TiOS (P3m1) | r2SCAN | theoretical energy gap: 0.81 eV
HfS2, atomically thin sheet | GLLB-SC | theoretical energy gap: 2.29 eV
HfZrVN3 (No. 156), -2.4% isotropic strain within the (0001) plane | r2SCAN (remark: doubtful) | theoretical energy gap: 0.00 eV
TiVO4 (No. 30), -1% [001] uniaxial strain | r2SCAN | theoretical energy gap: 0.00 eV
Li3NbS4 (No. 215), +0.75% isotropic strain within the (001) plane | HSE06@PBE | theoretical energy gap: 4.07 eV
K2O (No. 225) | PBE | theoretical energy gap: 1.74 eV
YAH (YAlO3), +1.5% isotropic strain within the (11-20) plane | PBE0@PBE | theoretical energy gap: 5.88 eV
HfTiV2O8 (No. 21), -1.5% biaxial (010) strain at constant perpendicular cell length | PBE | theoretical energy gap: 0.00 eV
GaAlB2N4 (P1), P1 order with 58% unlike pairs | PBE | theoretical energy gap: 3.16 eV
GeSb2STe3, atomically thin sheet | HSE06 | theoretical energy gap: 0.46 eV
Pb2HgSn2Te5 (No. 99), pressure: 2 GPa | LDA+SOC | theoretical energy gap: 0.00 eV
CoZnO2 (No. 1) | r2SCAN+rVV10 (remark: doubtful: the gap is so narrow that the bands may be crossed or inverted) | theoretical energy gap: 0.11 eV